DFT results

We ran rev-vdW-DF2 on As$_{4}$SeO [Pc, #7] and found that its avg. 1NN shell distance (O site) is 1.725 angstrom.

When InGaO$_{3}$ [C2/m, #12] is calculated with DFT (PBEsol), the avg. 1NN shell distance (O site) is 2.073 angstrom.

We ran DFT (PBEsol) on BaPO3 [P21/c] and found that its avg. 1NN shell distance (O site) is 1.544 angstrom.

When KInP$_{2}$O$_{7}$ (potassium indium diphosphate) [C2, #5] is calculated with DFT (PBEsol), the avg. 1NN shell distance (O site) is 1.557 angstrom.

When FeTi$_{2}$O$_{3}$Se [Cm, #8] is calculated with DFT (PBEsol), the avg. 1NN shell distance (O site) is 2.106 angstrom.

We ran PBE+D3(BJ) on ordered Mg$_{0.5}$Hg$_{0.5}$O$_{5}$ [C2/m, #12] and found that its avg. 1NN shell distance (O site) is 1.552 angstrom.